Q: What does r2SCAN give for AgInSe2 (space group Pm) (Pm order with 67% unlike pairs) (remark: doubtful: it includes the strain energy of another functional's geometry)?
A: The energy relative to the R3m ordering is -70.04 meV per atom.

Q: What does OFR2 give for RaSrSTe (space group P21/m) (Pm order with 50% unlike pairs) (remark: doubtful: it includes the strain energy of another functional's geometry)?
A: The energy relative to the R3m ordering is -2.554 meV per atom.

Task: estimate the HSE06 result for Ni7Ca3SiGe (space group R-3m, No. 166) (R-3m site ordering, fraction of unlike pairs = 100%) (remark: doubtful: it includes the strain energy of another functional's geometry).
Answer: energy relative to the R3m ordering 0.026 meV per atom

Task: estimate the PBEsol result for Cd2Hg2S2TeSe (space group P1, No. 1).
Answer: energy relative to the R3m ordering -6.876 meV per atom

Task: estimate the HSE06 result for Pb3MgSnSe5 (space group R-3m) (R-3m order with 33% unlike pairs) (remark: doubtful: it includes the strain energy of another functional's geometry).
Answer: energy relative to the R3m ordering 0.018 meV per atom

Task: estimate the PBEsol result for Pb7Se3Te4 (space group R-3m, No. 166) (R-3m site ordering, fraction of unlike pairs = 43%).
Answer: energy relative to the R3m ordering -0.559 meV per atom